Simulation summary

Crystal & Space group & System & Functional & E$_f$ [eV] \\
\hline
Ga$_3$BN$_2$P$_2$ & P3m1 & neutral nitrogen-site vacancy (next to 4 Ga), relative to the pure elements, supercell of 32 atoms & r²SCAN+D4 & 2.64 \\